First-principles data

Formula & Case & Theory & Remark & Result \\
\hline
aqueous hydrolysis of the silicon–nitrogen bond by H2O in silicon nitride modeled as the Si(NH$_2$)F$_2$-N(SiH$_3$)$_2$ cluster & 3 additional explicit water molecules, pure water, associative mechanism & ωB97M-V/C-PCM//B3LYP-D4 & this method missed its lab check; the change with temperature is unreliable; probably overstates the barrier, as another protonated group would leave first; ωB97M-V's Si-N barriers are far below those from measured etch rates & base-10 logarithm of the per-bond Eyring rate (s⁻¹) in neat water at 80 °C 4.9; base-10 logarithm of the per-bond Eyring rate (s⁻¹) in neat water at 160 °C 5.0 \\
β-Si3N4(0001) with 6.0 OH and 6.0 NH per nm², carrying the product of O-H* + Ru(tmm)(CO)3 → O-Ru(CO)3(tmm·H)* & reaction Ru(CO)3(tmm·H)* + H2 → RuH(CO)3* + tmm·H2, 1.50 nm² cell, gas at 10 Pa & transition-state theory on ωB97M-V//r²SCAN+rVV10 & not checked against measurements; the slab has a lower form; with estimated vibrations & log10 of the net rate per site in s⁻¹ at 150 °C, for this reaction in the absence of competing ones -13.7; log10 of the net rate per site in s⁻¹ at 250 °C, for this reaction in the absence of competing ones -10.5; log10 of the net rate per site in s⁻¹ at 350 °C, for this reaction in the absence of competing ones -8.4; log10 of the net rate per site in s⁻¹ at 450 °C, for this reaction in the absence of competing ones -6.8 \\